First-principles data

scattering in proportion to the density of states in r²SCAN predicts that La3 Na3 Pb2 Se8 (C222) (temperature: 300, doping: 18) has a thermoelectric power at an electron density of 10¹⁸ cm⁻³ and 300 K for a relaxation time inversely proportional to the density of states of -334 μV K⁻¹ and a Seebeck coefficient at 300 K and a hole concentration of 10¹⁸ cm⁻³ with a scattering rate proportional to the density of states of 452 μV K⁻¹.